When gaseous CF2ICF2I⁺ (doublet, rearranged, cation of: tetrafluoro-1,2-diiodoethane) is calculated with ωB97X-D3(BJ), the shortest C–I interatomic distance is 2.182 Å, the shortest C–F interatomic distance is 1.319 Å and the C–C separation is 1.562 Å.